Within r²SCAN, YSc2Ru (Immm, #71) is found to have an abs. cross section per particle volume (small sphere in water, 400–700 nm) of 16 μm²/μm³ and an abs. cross section per particle volume (small sphere in water, 700–1350 nm) of 6.3 μm²/μm³.
Cs2CeBr4Cl2 (C2/m, #12) was studied in r2SCAN+rVV10, where its energy above the hull (EAH) equals 5 meV atom⁻¹, its cohesion energy equals 3.74 eV per atom and its density equals 4.20 g/cc.
AlGeO3 (P-31m) was studied in r²SCAN, where its n-type DOS effective mass equals 0.44 mₑ, its electron effective density of states (Nc) at room temperature equals 7.4e+18 cm^-3, its E_CB2 − E_CB1 equals 2.15 eV, its hole effective mass equals 0.78 mₑ, its mh* (DOS) equals 1.0 mₑ and its valence-band effective DOS at room temperature equals 2.6e+19 cm^-3.
Within r²SCAN, Tb3Co2Ge4 (C2/m, #12) (remark: 4f moments left out) is found to have a relative change in magnetic moment per unit volumetric strain, (dM/M)/(dV/V) of 1.92 and a bulk modulus B of 97.8 GPa.
Ni15O28 (P1, #1) was studied in r2SCAN+U, where its B/G equals 1.46, its speed of longitudinal sound waves equals 5.22 km s⁻¹, its shear sound velocity equals 3.13 km s⁻¹, its average elastic wave velocity vm equals 3.46 km s⁻¹, its Debye characteristic temperature equals 471 K and its minimal lattice thermal conductivity (k_min) equals 1.3 W m-1 K-1.
Within r²SCAN, Sc4Pd3 (R-3m, #166) is found to have a width of the photon-energy range with hyperbolic dispersion of 0.00 eV and an interband ε2 averaged over 800–2500 nm of 38.
Rb2WF6 (P-3m1, #164) was studied in r2SCAN+U, where its 4p orbital population per Rb atom (occupied states) equals 6.0, its band center ε_4p − E_VBM of occupied Rb states equals -10.03 eV, its 5d orbital population per W atom (occupied states) equals 3.3, its band center ε_5d − E_VBM of occupied W states equals -4.08 eV, its 2p orbital population per F atom (occupied states) equals 5.6 and its band center ε_2p − E_VBM of occupied F states equals -4.91 eV.
Within r²SCAN, LaInS3 (Pnma, #62) is found to have an electric field gradient Vzz at La of -1.21 ×10²¹ V/m², a lanthanum electric field gradient (EFG) asymmetry parameter of 0.00, a magnitude of the La quadrupole coupling constant of 6.02 MHz, a maximum lanthanum nuclear quadrupole resonance (NQR) frequency of 1.29 MHz, an electric field gradient Vzz at In of -5.70 ×10²¹ V/m² and an indium electric field gradient (EFG) asymmetry parameter of 0.82.
BaPtZnIn2 (P4/nmm) was studied in r²SCAN, where its formation energy equals -0.6 eV per atom.
Within r2SCAN+U, KCoFe(PO4)2 (P21/c, #14) is found to have an average Bader volume of K of 20.3 Å³, an average Bader volume of Co of 9.4 Å³, an average Bader volume of Fe of 8.6 Å³, an average Bader volume of P of 2.8 Å³ and an average Bader volume of O of 15.4 Å³.
Within r2SCAN+rVV10 shifted to the HSE06 gap, C2H6Te2 (C2/c, #15) is found to have a zero-frequency electronic refractive index of 2.31, an electronic contribution to the dielectric constant of 5.33, an index of refraction n for 589 nm light of 3.01, a birefringence in the long-wavelength limit of 0.746, a Δn at 589 nm of 2.094 and an optical absorption edge at 1 μm⁻¹ (direct transitions only) of 2.11 eV.
KGdMnS3 (Cmcm, #63) was studied in r2SCAN+rVV10, where its mean atomic volume equals 25 Å^3/atom.
Within r²SCAN, Sc4As2TeSe (P2/m) is found to have a free-carrier plasma energy without interband screening of 3.82 eV, a lowest principal unscreened plasma frequency of 3.05 eV, a lowest-energy plasmon of 17.44 eV, a solar absorptance of an opaque sample of 61 %, a visible light transmittance of a 10 nm film of 49 % and a width of the photon-energy range with hyperbolic dispersion of 0.20 eV.
Ce4PaO10 (I4/mmm, #139) was studied in r²SCAN, where its formation energy equals -3.8 eV per atom.
Within r²SCAN, scheelite ScVO4 is found to have a magnitude of the V quadrupole coupling constant of 8.36 MHz, a maximum vanadium nuclear quadrupole resonance (NQR) frequency of 1.79 MHz, an electric field gradient Vzz at O of 3.18 ×10²¹ V/m², an oxygen electric field gradient (EFG) asymmetry parameter of 0.73, a magnitude of the O quadrupole coupling constant of 1.97 MHz and a maximum oxygen nuclear quadrupole resonance (NQR) frequency of 0.545 MHz.
ScInTeO6 (P312) was studied in r²SCAN, where its nearest-neighbour bond length d(Te–O) equals 1.94 angstrom, its nearest-neighbour bond length d(In–O) equals 2.15 angstrom and its nearest-neighbour bond length d(Sc–O) equals 2.16 angstrom.